Simulation summary

Within DFT (PBEsol), triclinic HfZrS2Se2 in P1 (P1 chemical order, 67% hetero-pairs) is found to have a ΔE relative to the C2 ordered structure (67% unlike pairs) of -0.242 meV/atom.